First-principles data

strained cells' stresses (r2SCAN+rVV10) gives In4Te3 (Pnnm, no. 58) a longitudinal modulus M passed to AMSET of 54 GPa.
strained cells' stresses (r2SCAN+rVV10) predicts that Sr2Ca2Sb2O (I4/mmm, no. 139) has a longitudinal modulus M passed to AMSET of 99 GPa.
strained cells' stresses (r2SCAN+D4) gives ordered Bi2Te1.5S1.5 (R3m, no. 160) a longitudinal modulus M passed to AMSET of 54 GPa.
strained cells' stresses (r2SCAN+D4) predicts that tetradymite-type Bi2Te2Se (R-3m, no. 166) has a longitudinal modulus M passed to AMSET of 50 GPa.
strained cells' stresses (r2SCAN+rVV10) predicts that SnP2S6 (R3) has a longitudinal modulus M passed to AMSET of 48 GPa.
strained cells' stresses (r2SCAN) predicts that Cu2MgSiSe2S2 (C2, no. 5) has a longitudinal modulus M passed to AMSET of 112 GPa.
strained cells' stresses (r2SCAN) gives AgZn3InS5 (P1, no. 1) a longitudinal modulus M passed to AMSET of 104 GPa.
strained cells' stresses (r2SCAN) predicts that Nb2Ni3Se8 (Pbam, no. 55) has a longitudinal modulus M passed to AMSET of 65 GPa.
strained cells' stresses (r2SCAN+rVV10) predicts that Zn5In2Te8 (I-4m2, no. 119) has a longitudinal modulus M passed to AMSET of 70 GPa.
strained cells' stresses (r2SCAN+rVV10) predicts that ordered PbTe0.5Se0.5 (R-3m, no. 166) has a longitudinal modulus M passed to AMSET of 87 GPa.
strained cells' stresses (r2SCAN+rVV10) gives cinnabar-type HgSe (P3221) (temperature: 600, carriers: electrons, doping: 19) a longitudinal modulus M passed to AMSET of 44 GPa.
strained cells' stresses (r2SCAN) gives ordered Cd0.2Zn0.8Te (I-4, no. 82) (temperature: 600, bands: hse06, carriers: electrons, doping: 19) a longitudinal modulus M passed to AMSET of 77 GPa.
strained cells' stresses (r2SCAN) gives BiZn2VO6 (P-1, no. 2) a longitudinal modulus M passed to AMSET of 128 GPa.
strained cells' stresses (r2SCAN) gives BaAu2P4 (Fddd, no. 70) a longitudinal modulus M passed to AMSET of 67 GPa.
strained cells' stresses (r2SCAN+rVV10) predicts that ScInSe2 (R-3m, no. 166) has a longitudinal modulus M passed to AMSET of 86 GPa.
strained cells' stresses (r2SCAN+rVV10) predicts that ordered Hg0.5Zn0.5Te (P-4m2, no. 115) has a longitudinal modulus M passed to AMSET of 71 GPa.
strained cells' stresses (r2SCAN+rVV10) gives Ca2PbSnTe4 (R-3m) (temperature: 900, bands: hse06, carriers: holes, doping: 19) a longitudinal modulus M passed to AMSET of 78 GPa.
strained cells' stresses (r2SCAN+rVV10) predicts that Sc4C3 (I-43d, no. 220) (temperature: 300, bands: hse06, carriers: electrons, doping: 19) has a longitudinal modulus M passed to AMSET of 221 GPa.
strained cells' stresses (r2SCAN+rVV10) predicts that orthorhombic ZnSnN2 (Pna2_1, no. 33) has a longitudinal modulus M passed to AMSET of 248 GPa.
strained cells' stresses (r2SCAN+rVV10) predicts that SrBi2Se4 (R-3m, no. 166) has a longitudinal modulus M passed to AMSET of 65 GPa.
strained cells' stresses (r2SCAN+rVV10) predicts that Mg2HgZn2Se5 (I-4m2, no. 119) has a longitudinal modulus M passed to AMSET of 84 GPa.
strained cells' stresses (r2SCAN+rVV10) predicts that BaCu2SnSe4 (Ama2) has a longitudinal modulus M passed to AMSET of 74 GPa.
strained cells' stresses (r2SCAN) gives Mg2Ge2As3P (C2, no. 5) (temperature: 600, bands: hse06, carriers: holes, doping: 19) a longitudinal modulus M passed to AMSET of 104 GPa.
r²SCAN gives CuAlTe2 (I-42d) (temperature: 300, carriers: electrons, doping: 19) a longitudinal modulus M passed to AMSET of 92 GPa.
strained cells' stresses (r2SCAN) gives Ga2MoO6 (P4_2/mnm, no. 136) (temperature: 900, bands: hse06, carriers: holes, doping: 19) a longitudinal modulus M passed to AMSET of 358 GPa.
strained cells' stresses (r2SCAN+rVV10) gives Cu2Ga2Te3Se (C2, no. 5) a longitudinal modulus M passed to AMSET of 100 GPa.
strained cells' stresses (r2SCAN+rVV10) gives Ta2Pd3Se8 (Pbam, no. 55) a longitudinal modulus M passed to AMSET of 62 GPa.
strained cells' stresses (r2SCAN+rVV10) gives Ag2SnSe2S (Cmc2_1, no. 36) a longitudinal modulus M passed to AMSET of 62 GPa.
strained cells' stresses (r2SCAN) gives CuAlGeSe4 (I-4, no. 82) a longitudinal modulus M passed to AMSET of 83 GPa.
strained cells' stresses (r2SCAN+rVV10) gives Pb2Sb2Te4S (P-3m1, no. 164) a longitudinal modulus M passed to AMSET of 66 GPa.
strained cells' stresses (r2SCAN) predicts that wurtz-stannite Ag2CdGeS4 has a longitudinal modulus M passed to AMSET of 80 GPa.
strained cells' stresses (r2SCAN+rVV10) predicts that ordered Hg0.5Cd0.5Te (P-4m2, no. 115) has a longitudinal modulus M passed to AMSET of 61 GPa.